DFT (PBEsol) gives InGaAl2O6 (R3) (ε_biax = -2.4% in the (0001) plane) a lattice strain Δd/d0 of the (0001) planes of 1.721 %.
HSE06@PBE gives tetragonal BaC2 (I4/mmm) a theoretical smallest direct gap of 3.359 eV.
PBE+D3(BJ) gives Ga4PAs2Sb (I-42m) a theoretical bandgap energy of 0.42 eV.
DFT (PBEsol) predicts that Al2O3 (R3m) (uniaxially strained by +2.4% along [0001]) has an average Poisson strain of -0.356 %.
HSE03 gives TiOSe (F-43m) a theoretical bandgap energy of 0.80 eV.
PBE0@PBE gives LiPNF (R3m) (cell parameters taken from LiAsNF) a theoretical bandgap energy of 2.55 eV.
PET-OMat-S (machine-learned potential) predicts that TiNbNi4Al2 (P4/mmm) has an elastic stiffness constant C44 of 82.12 GPa.
HSE06@PBE gives GeSi2N4 (Pm) (-2.25% biaxial strain in (010), no Poisson relaxation) a theoretical bandgap energy of 5.26 eV.
PBE+U predicts that WVO4 (P21/c) (spins ferromagnetic) has a net spin moment of 0.37 μB/atom.
PET-MAD-S 1.6 (machine-learned potential) predicts that Na6CSe (P-6m2) has a formation enthalpy of 0.04 eV atom⁻¹.
r2SCAN meta-GGA gives WMoS2Se2 (P-6m2) an effective mass of electrons of 0.62 m₀.
WC gives B2AsSb (P-4m2) (ε_biax = -1% in the (001) plane) (remark: without LO-TO splitting) an ω_max(Γ) of 686 cm⁻¹.
GFN1-xTB (tight binding) predicts that Ga7P6As (Imm2) (uniaxially strained by +2% along [100]) has an E_strained − E_unstrained of 2.684 meV per atom and a uniaxial stress σ (positive in tension) of 1.868 GPa.
WC predicts that SnGe2Si3N8 (C2) (ε_biax = +2% in the (001) plane) (remark: doubtful) has a harmonic mean of the directional hole effective masses of 1.354 m₀.
AM05 predicts that KNbO3 (Amm2) (initial space group Amm2) (remark: doubtful: it includes the strain energy of another functional's geometry) has an energy relative to the R3m phase of 0.27 meV per atom.
LAK predicts that VNbO4 (P-421m) (on the lattice of TaNbO4) has a theoretical bandgap energy of 0.47 eV.
AM05 gives an atomically thin sheet of WSe2 a theoretical smallest direct gap of 1.728 eV.
RPBE predicts that CdMn3Te4 (P-3m1) (at 1.5 GPa) has a net spin moment of 0.62 μB/atom.
DFT (PBEsol) predicts that Ni3AgCuIn (P3m1) has a density of states N(E) averaged over approximately EF ± 0.2 eV of 0.533 states/eV per atom.
DFT-LDA predicts that TaIrCoNi (Pmmm) has a formation enthalpy of -0.46 eV atom⁻¹.
DFT (PBEsol) predicts that Ta3SbO10 (Pmm2) (uniaxially strained by +1.2% along [001]) has a volume of 13.9 Å^3/atom.
rSCAN gives Sn7MgO8 (R3m) a theoretical smallest direct gap of 1.119 eV.
DFT (PBEsol) gives MgGeN2 (R3m) (remark: doubtful: the gap is so narrow that the bands may be inverted) an effective mass of electrons of 0.10 m₀.
DFT (PBEsol) gives Cs2Sn2Cl3Br3 (Pmm2) (+2.4% biaxial strain in the (001) plane) a volume of 36.8 Å^3/atom.